{"compound": "Bi on Ta's site in amorphous Ni50Ta50", "system": "mean over sites", "method": "r²SCAN", "remark": "not checked against measurements; a learned potential made the glass; only 2 sites gave a value; sites were chosen for an easy hop of the host's atom", "solute–vacancy binding energy for an adjacent Ta vacancy (positive = attraction) [eV]": 1.01}
{"compound": "SiHCl(CH2CH3)2 + Zn(C2H5)2 → SiH(CH2CH3)3 + Zn(C2H5)Cl (gas-phase ligand exchange)", "method": "transition-state theory with Eckart tunneling on PW6B95-D3(BJ)//ωB97X-D3(BJ)", "remark": "not checked against measurements", "log10 of the bimolecular rate constant in cm³/(molecule·s) at 100 °C (high-pressure limit)": -29.9, "log10 of the bimolecular rate constant in cm³/(molecule·s) at 200 °C (high-pressure limit)": -27.1, "log10 of the bimolecular rate constant in cm³/(molecule·s) at 300 °C (high-pressure limit)": -25.2, "log10 of the bimolecular rate constant in cm³/(molecule·s) at 400 °C (high-pressure limit)": -23.9}
{"compound": "F/NH-terminated a-Si3N4 (4.3 F/nm², 4.3 NH/nm²)", "system": "etch step (*N)2(*NH)SiF + HF(g) + NH3(g) → (*N)(*NH)SiF2 + *NH + NH3(g) (HF breaking the Si-N back bond (to *N), with NH3 as the proton's relay), at the Si that starts bonded to F at 1.59, N at 1.69, N at 1.80 and N at 1.84 Å, whose 1.84 Å bond breaks, 1.16 nm² cell", "method": "HSE06-D3(BJ)//r2SCAN+rVV10", "remark": "one patch of a glass that a learned potential made; one site of one small amorphous model; the surface is metastable, as it has a lower form", "calculated band gap of the thin slab before the reaction step, including surface states [eV]": 4.97, "slab HOMO energy vs. vacuum before the reaction step [eV]": -6.93, "slab conduction band minimum (CBM) including surface states, relative to vacuum, before reaction [eV]": -1.96}
{"compound": "bare Co(0001)", "system": "surface Co atom (bonded to 9 Co, and to C and O of the adsorbate; level with the adsorbate-free surface's top heavy atom; one of 3 alike) beside intact adsorbed tricarbonyl(1,3-cyclohexadiene)ruthenium, coverage 1.19 per nm²", "method": "r2SCAN+rVV10", "shortest Co–Co bond [Å]": 2.42, "largest bonded Co–Co distance [Å]": 2.54, "distance from surface Co to the bonded C atom of the adsorbate [Å]": 2.10, "distance from surface Co to the bonded O atom of the adsorbate [Å]": 2.16}